Ir(111)-(2×2) with 0.25 ML of O in fcc sites, surface Ir atom (bonded to 9 Ir, and to N of the adsorbate; 1.1 Å below the adsorbate-free surface's top heavy atom) beside intact adsorbed HNEtMe, coverage 0.98 per nm²
functional: r²SCAN+rVV10
smallest bond length d(Ir–Ir): 2.71 Å
length of the longest iridium–iridium bond: 2.79 Å
length of the Ir-N bond to the adsorbed species: 2.20 Å